We ran LDA on SbPTe2S4 [P1] (on the lattice of AsPTe2S4) and found that its electron effective mass is 0.33 m_e.
When C$_{8}$H$_{4}$N$_{2}$ [P2$_{1}$/c] is calculated with LDA (remark: doubtful), the electron effective mass is 2.89 m_e.
We ran r2SCAN on B2Al3P5 [R3m] and found that its electron effective mass is 0.38 m_e.
We ran WC on Ag$_{2}$ZnGa$_{2}$S$_{5}$ [Cm] (-1.5% biaxial strain in the (001) plane) and found that its electron effective mass is 0.15 m_e.